Simulation summary

Q: What does DFT (r2SCAN) give for As substituting for Si at the (114)[1-10] symmetric tilt grain boundary in C11b WSi2 (substituting on the most open Si site, one solute atom per 0.82 nm²) (remark: not checked against measurements)?
A: The energy of the segregated solute minus that of the solute on a substitutional site in bulk WSi2 is -0.66 eV.

Task: estimate the RPBE result for Cl substituting for W at the coincidence interface of tetragonal WSi2(110) with Ti-terminated TiN(111) (one solute atom per 0.71 nm², matched at 4:9 surface cells, rotated by 0.2°, TiN strained by 1.2% and 0.4%) (remark: not checked against measurements; an idealized interface, with no sites tried inside the TiN).
Answer: energy of the solute at its most stable segregation site minus that on a substitutional site in bulk WSi2 -3.13 eV